Simulation summary

cyclo[CH(SiCl3)CHCHCHCH]* on Si-terminated PtSi(011) (lattice axes b < a < c) was studied in optB88-vdW//rev-vdW-DF2 (remark: the same calculation in rev-vdW-DF2 missed its lab check), where its adsorption energy (negative if bound) equals -2.20 eV and its formation energy (against HCl(g), SiH4(g), CH4(g) and H2(g)) equals 1.12 eV.
Within rev-vdW-DF2//r²SCAN+rVV10, HCHO adsorbed on α-cristobalite SiO2(101) with 2.4 OSiMe3 and 2.4 OH per nm² (coverage 0.61 per nm², intact) (remark: not checked against measurements; distant slab atoms move, so it may depend on the cell's size; one of several forms of this termination; at best metastable, as a reacted form is lower in r2SCAN+rVV10) is found to have an adsorption energy (negative if bound) of -0.54 eV.
Within r²SCAN+rVV10, EtOH adsorbed on Si(100)-(2×1), with one OH and one H on each dimer, and every OH on the same side of the row (coverage 0.85 × 10¹⁴ cm⁻², molecular state) (remark: not checked against measurements) is found to have an adsorption energy (negative if bound) of -0.81 eV.
Within RPBE//rev-vdW-DF2, Mo(110) with adsorbed MoO2Cl (remark: the same calculation in rev-vdW-DF2 missed its lab check; some starts fell apart, so it may be short-lived) is found to have an adsorption energy (negative if bound) of -3.77 eV and a formation energy (against Mo(s), HCl(g), H2O(g) and H2(g)) of -2.47 eV.